DFT results

transition-state theory on optB88-vdW//r2SCAN+rVV10 (no better than guessing on published processes) gives the initial uptake of Mo(CO)6 after the inhibitor methanesulfonic acid (100 Pa; a layer with a one-molecule gap in each cell wherever it stays) on bare Mo(110) versus amorphous Si3N4 with 4.3 NH2 and 4.3 NH per nm² (precursor at 10 Pa) (remark: r2SCAN+rVV10 missed its lab check on sticking probabilities; first steps on ideal surfaces, not a film's selectivity; one patch of a glass that a learned potential made; the limits are for a further step that takes 1 s or no time; the slab has a lower form; this approach missed its lab check on selectivity; uptake on Mo(110) may be too low; uptake on Si3N4 may be too high) a lower limit of log10 of the uptake-rate ratio Mo(110)/Si<sub>3</sub>N<sub>4</sub> at 150 °C of -0.2, a lower limit of log10 of the uptake-rate ratio Mo(110)/Si<sub>3</sub>N<sub>4</sub> at 250 °C of -0.7, an upper bound of log_10(r_Mo(110)/r_Si<sub>3</sub>N<sub>4</sub>), r = uptake rate, at 150 °C of 1.1 and an upper bound of log_10(r_Mo(110)/r_Si<sub>3</sub>N<sub>4</sub>), r = uptake rate, at 250 °C of 0.3.